Simulation summary

Task: estimate the r2SCAN meta-GGA result for a (100) film of LaVO3 (about 8 Å thick, with S for the outermost O).
Answer: net moment 0.40 μB/atom

Q: What does MS-PBEl give for substitutional Zn on the Fe site (Zn_Fe) in tantalum iron phosphide (Ta₄FeP) (No. 124) (1 out of 4)?
A: The density of states within about 0.4 eV of the Fermi level is 0.771 states/eV per atom.

Task: estimate the r2SCAN meta-GGA result for a neutral O interstitial defect (Oᵢ) in Zn-Al compound ZnAl (No. 129) (32-atom host supercell) (remark: doubtful).
Answer: density of states within about 0.4 eV of the Fermi level 0.308 states/eV per atom

Q: What does SOGGA give for the La-Ir-Ga compound La₅IrGa₂ (No. 55)?
A: The density of states within about 0.4 eV of the Fermi level is 1.112 states/eV per atom.